DFT results

cubic diamond (C), substitutional Ge paired with substitutional Si by DFT-r2SCAN -> binding energy of the complex (> 0 is attractive) for (Ge_C-Si_C)⁰ formed from Ge_C⁰ + Si_C⁰ -2.79 eV
Zr-Ag-Al compound ZrAgAl [P-6m2], (10-10)-oriented surface, half a layer of Ag termination above Zr by DFT-r2SCAN -> E_vac − EF 4.4 eV
BaSb₂O₆ [P-31m], vacant Sb site by r2SCAN with HSE06 band edges -> (-/0) defect level above the top of the valence band 2.71 eV, (-/0) defect level below the bottom of the conduction band 2.12 eV, (2-/-) defect level above the top of the valence band 3.39 eV, (2-/-) defect level below the bottom of the conduction band 1.44 eV, (3-/2-) defect level above the top of the valence band 3.66 eV, (3-/2-) defect level below the bottom of the conduction band 1.17 eV
CsAsSe₂ [Pbca], interstitial Cs, at the allowed chemical potentials that minimize its formation energy by r2SCAN+rVV10 with HSE06 band edges (remark: further charges may be stable) -> formation energy E_f of the defect with charge +1 for a Fermi level at the top of the valence band 1.41 eV, formation energy E_f of the defect with charge 0 for a Fermi level at the top of the valence band 2.54 eV